Simulation summary

orthorhombic Si2 Ti1 in #63, exactly stoichiometric / r2SCAN + transition-state theory with r2SCAN vibrations (remark: this method missed its lab check on diffusion in compounds; leaves out a mechanism that could be faster; a lower path may exist) / local Arrhenius slope at 300 °C, as an activation energy, of the net-transport (not tracer) diffusivity of Si in the b direction 2.68 eV / log10 of the mass-transport (non-tracer) diffusion coefficient of Si along the b axis in cm²/s at 100 °C -36.6 / log10 of the mass-transport (non-tracer) diffusion coefficient of Si along the b axis in cm²/s at 300 °C -24.0 / log10 of the mass-transport (non-tracer) diffusion coefficient of Si along the b axis in cm²/s at 400 °C -20.5 / Arrhenius prefactor for net Si transport diffusivity (not tracer diffusivity) along b 0.3 cm²/s / b-axis diffusion activation volume of Si for net transport, not tracer diffusion 0.96 atomic volumes
orthorhombic Ru2 Si1 in #62, Si-rich by 0.2 at.% / PBEsol + transition-state theory with r2SCAN vibrations (remark: the same calculation in r2SCAN missed its lab check on diffusion in compounds; a lower path may exist) / local Arrhenius slope at 300 °C, as an activation energy, of the net-transport (not tracer) diffusivity of Si in the b direction 2.50 eV / log10 of the mass-transport (non-tracer) diffusion coefficient of Si along the b axis in cm²/s at 100 °C -39.6 / log10 of the mass-transport (non-tracer) diffusion coefficient of Si along the b axis in cm²/s at 300 °C -27.8 / log10 of the mass-transport (non-tracer) diffusion coefficient of Si along the b axis in cm²/s at 400 °C -24.5
orthorhombic Hf1 Si1 in #62, Si-rich by 0.2 at.% / RPBE + transition-state theory with r2SCAN vibrations (remark: the same calculation in r2SCAN missed its lab check on diffusion in compounds; a lower path may exist) / activation energy for net-transport (non-tracer) diffusion of Si along the c axis at 300 °C 3.30 eV / log₁₀ of the c-axis Si diffusivity for net mass transport (not the tracer diffusivity) in cm²/s at 100 °C -50.2 / log₁₀ of the c-axis Si diffusivity for net mass transport (not the tracer diffusivity) in cm²/s at 300 °C -34.7 / log₁₀ of the c-axis Si diffusivity for net mass transport (not the tracer diffusivity) in cm²/s at 400 °C -30.4
tetragonal Mo5 Si3 in #140, Mo-rich by 0.2 at.% / PBEsol + transition-state theory with r2SCAN vibrations (remark: the same calculation in r2SCAN missed its lab check on diffusion in compounds; a lower path may exist) / activation energy for net-transport (non-tracer) diffusion of Si in the basal plane at 300 °C 4.91 eV / log10[D_Si (cm² s⁻¹)] for net mass transport, not tracer diffusion, at 100 °C, ⊥ c -69.0 / log10[D_Si (cm² s⁻¹)] for net mass transport, not tracer diffusion, at 300 °C, ⊥ c -46.0 / log10[D_Si (cm² s⁻¹)] for net mass transport, not tracer diffusion, at 400 °C, ⊥ c -39.5
orthorhombic Lu1 Si1 in #63, Lu-rich by 0.2 at.% / PBEsol + transition-state theory with r2SCAN vibrations (remark: the same calculation in r2SCAN missed its lab check on diffusion in compounds; a lower path may exist) / Arrhenius activation energy of the a-axis net-transport diffusion coefficient (not the tracer one) of Si at 300 °C 3.61 eV / log10 of the mass-transport (non-tracer) diffusion coefficient of Si along the a axis in cm²/s at 100 °C -50.9 / log10 of the mass-transport (non-tracer) diffusion coefficient of Si along the a axis in cm²/s at 300 °C -33.9 / log10 of the mass-transport (non-tracer) diffusion coefficient of Si along the a axis in cm²/s at 400 °C -29.2
cubic Ru1 Si1 in #221, Si-rich by 0.2 at.% / RPBE + transition-state theory with r2SCAN vibrations (remark: the same calculation in r2SCAN missed its lab check on diffusion in compounds; a lower path may exist) / activation energy for net-transport (not tracer) diffusion of Si at 300 °C 3.09 eV / log10 of the mass-transport (non-tracer) diffusion coefficient of Si in cm²/s at 100 °C -39.2 / log10 of the mass-transport (non-tracer) diffusion coefficient of Si in cm²/s at 300 °C -24.6 / log10 of the mass-transport (non-tracer) diffusion coefficient of Si in cm²/s at 400 °C -20.5
hexagonal Si2 V1 in #180, exactly stoichiometric / r2SCAN + transition-state theory with r2SCAN vibrations (remark: this method missed its lab check on diffusion in compounds; leaves out a mechanism that could be faster; a lower path may exist) / activation energy for net-transport (non-tracer) diffusion of Si along the c axis at 300 °C 2.97 eV / log₁₀ of the c-axis Si diffusivity for net mass transport (not the tracer diffusivity) in cm²/s at 100 °C -41.3 / log₁₀ of the c-axis Si diffusivity for net mass transport (not the tracer diffusivity) in cm²/s at 300 °C -27.2 / log₁₀ of the c-axis Si diffusivity for net mass transport (not the tracer diffusivity) in cm²/s at 400 °C -23.4 / Arrhenius pre-exponential term for net Si transport diffusivity along [001], not tracer diffusivity 0.08 cm²/s / activation volume for net-transport (non-tracer) diffusion of Si along the c axis 1.08 atomic volumes
rhombohedral Ca1 Si2 in #166, exactly stoichiometric / r2SCAN + transition-state theory with r2SCAN vibrations (remark: this method missed its lab check on diffusion in compounds; a lower path may exist) / activation energy for net-transport (non-tracer) diffusion of Si in the basal plane at 300 °C 1.35 eV / log10[D_Si (cm² s⁻¹)] for net mass transport, not tracer diffusion, at 100 °C, ⊥ c -19.8 / log10[D_Si (cm² s⁻¹)] for net mass transport, not tracer diffusion, at 300 °C, ⊥ c -13.4 / log10[D_Si (cm² s⁻¹)] for net mass transport, not tracer diffusion, at 400 °C, ⊥ c -11.7 / basal-plane Arrhenius prefactor of the net-transport diffusivity of Si, not tracer 0.03 cm²/s / ΔV* for Si diffusion ⊥ c (net transport, not tracer) 0.34 atomic volumes